Calculated properties

An O atom (neighbours Ga at 1.85 Å (which has 5 O), Zn at 1.85 Å (4 O), In at 2.11 Å (5 O)) in amorphous InGaZnO4 of low density (5.24 g/cm³) (defect-free, quenched sample 7, 1 eV broadening, energy scale calibrated to ZnO's measured peak) was studied in r2SCAN with half a core hole (remark: not checked against measurements; a learned potential made the glass), where its O K-edge XANES peak height (absolute cross section, peak 1 of 2) equals 1.41 Mb and its oxygen K-edge photoabsorption cross section at peak 2 of 2 equals 0.41 Mb. Within r2SCAN with half a core hole, an O atom (neighbours Ga at 1.84 Å (which has 4 O), Ga at 1.91 Å (5 O), In at 2.22 Å (5 O); 2.49 Å from the defect) at an O vacancy (charge 0; the missing O was bonded to 1 In and 2 Ga; nearest metals Ga at 1.5 Å, In at 1.9 Å, Ga at 2.4 Å, Ga at 3.3 Å and Ga at 3.7 Å) in amorphous 2:3:1 indium-gallium-zinc oxide (spectral broadening 1 eV, measured ZnO peak used as the energy calibration standard) (remark: not checked against measurements; a learned potential made the glass) is found to have an O K-edge XANES peak height (absolute cross section, peak 1 of 2) of 1.08 Mb and an oxygen K-edge photoabsorption cross section at peak 2 of 2 of 0.90 Mb.